Computed values

With DFT-r2SCAN, we obtain for Ni2ZnAl2 (P4/mbm) a reflectance (450 nm) of 56 %, a reflectance (550 nm) of 58 %, a reflectance (633 nm) of 62 % and a reflectance (650 nm) of 63 %.
Calculations on tetragonal Al8Cu4Dy (#139) with DFT-r2SCAN yield a reflectance (450 nm) of 66 %, a reflectance (550 nm) of 65 %, a reflectance (633 nm) of 63 % and a reflectance (650 nm) of 63 %.
Calculations on tetragonal Ag3La2MgSn4 (#115) with DFT-r2SCAN yield a reflectance (450 nm) of 52 %, a reflectance (550 nm) of 51 %, a reflectance (633 nm) of 54 % and a reflectance (650 nm) of 54 %.
With r²SCAN+U, we obtain for trigonal MnO6SbSr (#149) a reflectance (450 nm) of 14 %, a reflectance (550 nm) of 11 %, a reflectance (633 nm) of 11 % and a reflectance (650 nm) of 11 %.
With DFT-r2SCAN, we obtain for tetragonal Au3In4RhSr2 (#115) a reflectance (450 nm) of 56 %, a reflectance (550 nm) of 62 %, a reflectance (633 nm) of 67 % and a reflectance (650 nm) of 68 %.
Calculations on Y2Cu3Si (Fmmm) with DFT-r2SCAN yield a reflectance (450 nm) of 37 %, a reflectance (550 nm) of 65 %, a reflectance (633 nm) of 69 % and a reflectance (650 nm) of 69 %.
Calculations on MgInGa4 (F-43m) with DFT-r2SCAN yield a reflectance (450 nm) of 91 %, a reflectance (550 nm) of 91 %, a reflectance (633 nm) of 90 % and a reflectance (650 nm) of 91 %.
Calculations on orthorhombic Ca3Rh2Sb3 (#63) with DFT-r2SCAN yield a reflectance (450 nm) of 36 %, a reflectance (550 nm) of 42 %, a reflectance (633 nm) of 46 % and a reflectance (650 nm) of 47 %.
With DFT-r2SCAN, we obtain for Cu15Zn4In (P4/mmm) a reflectance (450 nm) of 47 %, a reflectance (550 nm) of 69 %, a reflectance (633 nm) of 88 % and a reflectance (650 nm) of 91 %.
Calculations on orthorhombic Ga4Pt4Y3 (#71) with DFT-r2SCAN yield a reflectance (450 nm) of 47 %, a reflectance (550 nm) of 49 %, a reflectance (633 nm) of 58 % and a reflectance (650 nm) of 59 %.
With DFT-r2SCAN, we obtain for tetragonal Ga5IrTi (#123) a reflectance (450 nm) of 47 %, a reflectance (550 nm) of 51 %, a reflectance (633 nm) of 49 % and a reflectance (650 nm) of 49 %.
With DFT-r2SCAN, we obtain for hexagonal Ga3Mg3NiPd2 (#189) a reflectance (450 nm) of 54 %, a reflectance (550 nm) of 67 %, a reflectance (633 nm) of 74 % and a reflectance (650 nm) of 75 %.
Calculations on W2MoTe4S2 (P3m1) with r²SCAN+rVV10 yield a reflectance (450 nm) of 41 %, a reflectance (550 nm) of 41 %, a reflectance (633 nm) of 42 % and a reflectance (650 nm) of 42 %.
Calculations on LiMnH3 (Pmmn) with DFT-r2SCAN yield a reflectance (450 nm) of 27 %, a reflectance (550 nm) of 31 %, a reflectance (633 nm) of 34 % and a reflectance (650 nm) of 36 %.
With DFT-r2SCAN, we obtain for orthorhombic AgSrZn (#44) a reflectance (450 nm) of 71 %, a reflectance (550 nm) of 71 %, a reflectance (633 nm) of 65 % and a reflectance (650 nm) of 64 %.
Calculations on CV2Zn MAX phase with DFT-r2SCAN yield a reflectance (450 nm) of 49 %, a reflectance (550 nm) of 55 %, a reflectance (633 nm) of 51 % and a reflectance (650 nm) of 53 %.